Simulation summary

Task: estimate the dielectric-dependent range-separated hybrid r2SCAN result for Pt vacancy in freestanding monolayer 1T-PtS2.
Answer: favored charge state with the Fermi energy at the gap centre 0.00 e, upper limit of the stable charge-state range 1 e and most negative thermodynamically stable charge -1 e

Task: estimate the ωB97X-D3(BJ) result for the transition state of the gas-phase silylation Al(CH3)3 + SiHCl3 → Al(SiCl3)(CH3)2 + CH4 (singlet path).
Answer: imaginary frequency magnitude 1307 cm⁻¹, additional inter-reactant Al–H bond distance 1.68 angstrom, Mayer bond index of the additional Al–H bond joining the two reactants 0.26 and sum of Hirshfeld charges on the atoms of the first reactant 0.07 e

Q: What does r2SCAN meta-GGA give for Si on Hf's site next to interstitial H in monoclinic HfO2 (P21/c) (charge +1, C1 symmetry, atom: the defect's Si, with 4 O as neighbours)?
A: The largest eigenvalue of the on-site force-constant matrix (all other atoms held fixed) is 45.6 eV/Å², the on-site force constant along the intermediate principal axis (all other atoms fixed) is 43.4 eV/Å² and the on-site force constant along the softest direction (all other atoms fixed) is 31.2 eV/Å².

Task: estimate the DFT (PBEsol) result for the type-B ledge (close-packed, with a triangular microfacet as its riser) on the (111)-oriented surface of cobalt disilicide (fluorite phase, 6-coordinate Co atom (bond cutoff 2.76 Å) on the unreconstructed (110) vicinal surface, stoichiometric steps one trilayer high, 4.3 Å wide terraces capped by a full Si–Co–Si trilayer, edge termination favoured by PBEsol at midpoint chemical potentials, with minimum coordination 6 at Co).
Answer: displacement u_⊥ from the bulk lattice site (normal to the vicinal plane, positive outwards) 0.03 angstrom, average bond length change relative to bulk 0.0 % and centre of gravity of the occupied d states referenced to the Fermi energy -1.96 eV

Task: estimate the transition-state theory on r2SCAN+rVV10 result for the etch step (*O)2ZrF2 + HF(g) → (*O)ZrF3···*OH (HF adding across the Zr-O back bond; once the site has reacted with 1 HF; Zr in place of the reacting Si atom; the site also has a dative bond to *OH) on hydroxylated (101) surface of α-cristobalite SiO2 with 4.9 single silanol groups nm⁻² (surface unit cell of 1.63 nm²) (remark: this method missed its lab check on barriers).
Answer: log10 of the first-order rate constant in s⁻¹ for reaction of the adsorbed reactant at 25 °C 10.3, log10 of the first-order rate constant in s⁻¹ for reaction of the adsorbed reactant at 250 °C 11.5 and log10 of the first-order rate constant in s⁻¹ for reaction of the adsorbed reactant at 600 °C 12.2

Task: estimate the PBE0-D3(BJ)/SMD//B3LYP-D4 result for aqueous H2O2 oxidation of the Si–H bond in the SiGe model cluster Si(GeH3)(SiH3)(OH)–H (3 further explicit waters, etchant at 1 mol/L, a second alternative to the lowest path found, one-step oxidation) (remark: this method missed its lab check).
Answer: Gibbs free energy of activation ΔG‡ at 25 °C for the greatest climb from the reactants or any previously reached minimum 126.0 kJ mol⁻¹

Task: estimate the LAK on r2SCAN geometries result for an O atom (bonded to 2 Ga and 1 Zn; 3.35 Å from the defect) at interstitial H (charge -1; as a hydroxyl; nearest metals Zn at 2.4 Å, Zn at 2.4 Å, In at 2.5 Å, Ga at 2.6 Å and In at 2.6 Å) in non-crystalline InGaZnO4 formed by cooling at 270 kelvin per picosecond (remark: such values missed their lab check; a learned potential made the glass; metals trap two of the electrons, and in HSE06 such forms are almost never as stable as charge +1).
Answer: oxygen-17 quadrupolar coupling C_Q 5.46 MHz

Task: estimate the rev-vdW-DF2 result for the band of the Si-H stretch of SiH bonded to two Cl and Ge (one mode per cell) at the reacting site after the step SiH2Cl2(g) → SiHCl2* + H* (at two bonded surface atoms (bare Ge and bare Ge)) on otherwise H-covered Si(110) (1.3 nm² cell) (remark: the product may have lower forms).
Answer: mean bond distance of the stretching bonds 1.487 angstrom

Q: What does harmonic transition-state theory on r2SCAN+rVV10//rev-vdW-DF2 give for SiHN(CH3)2(a) → N(CH3)2(a) + SiH(a) at the Si-terminated TaSi2(10-12) surface (remark: the same calculation in rev-vdW-DF2 missed its lab check on barriers)?
A: The log10(k_1/s⁻¹), forward step, T = 200 °C is 9.8, the log10(k_1/s⁻¹), forward step, T = 300 °C is 10.4, the log10(k_1/s⁻¹), forward step, T = 400 °C is 10.8 and the log10 of the reverse rate constant in s⁻¹ at 300 °C, per site at unit coverages is 7.2.

Q: What does r2SCAN ΔSCF on r2SCAN+rVV10 geometries give for a C atom (bonded to 2 O and C) of intact adsorbed tBuCOOH on Ru(0001), with a quarter layer of O in hcp hollows (2×2) (coverage 0.99 per nm²) (remark: its lab check passed, but had no case like this)?
A: The C 1s XPS peak position on a Fermi-referenced binding-energy scale calibrated with one measured line is 287.45 eV.

Q: What does r2SCAN+rVV10//rev-vdW-DF2 give for the elementary step cyclo[CCHCH2CHCHCHCHCH]* + O* -> cyclo[CCCH2CHCHCHCHCH]* + OH* on the Cu(111) surface (remark: not checked against measurements)?
A: The Δ_rE for separately adsorbed species is -0.32 eV.

Task: estimate the HSE06 hybrid DFT result for a substitutional yttrium impurity at the silicon site in β-trisilicon tetranitride (charge state +1, S = 1, approximately Cs symmetry) (remark: such values missed their lab check; not corrected for spin contamination).
Answer: spin-spin contribution to the zero-field splitting D 37589 MHz and magnitude of the spin-spin contribution to the fine-structure parameter E 253 MHz

Q: What does a collision-limit estimate on ωB97M(2)//PBE0-D3(BJ) give for the gas-phase reaction WCl5(NCO) → WCl5 + NCO (remark: not checked against measurements; spin-orbit coupling is treated only roughly)?
A: The log10(k∞,max/s⁻¹) at 200 °C is -8.7, the log10(k∞,max/s⁻¹) at 300 °C is -3.9 and the log10(k∞,max/s⁻¹) at 400 °C is -0.5.

Q: What does ωB97M-V/SMD//B3LYP-D4 with no outer waters give for the water-solvated [Co(SO4)(H2O)5] complex (octahedral, quartet, ligand bound by 1 sulfuryl O; ligand, in any protonation state: sulfate)?
A: The HOMO energy level (E_HOMO) is -9.818 eV, the lowest virtual orbital energy ε_L (possibly a diffuse state) is 0.508 eV, the gas-to-solution transfer energy (continuum solvent model) is -350.1 kJ mol⁻¹ and the total dipole moment is 28.43 D.

Task: estimate the PBEsol on r2SCAN geometries result for Mg on Ti's site in amorphous TiN (mean over sites) (remark: not checked against measurements; a learned potential made the glass).
Answer: E_sub with μ_Mg and μ_Ti set to the bulk elements 1.58 eV

Q: What does r2SCAN+rVV10 give for polar orthorhombic (Pca21) Hf0.5Zr0.5O2 with In on 12.5% of the cation sites and Nb on 12.5% of the cation sites (0 GPa, Hf12Zr12In4Nb4O64 quasirandom supercell, single configuration) (remark: not checked against measurements)?
A: The calculated VBM–CBM gap (counting any defect levels) is 3.48 eV.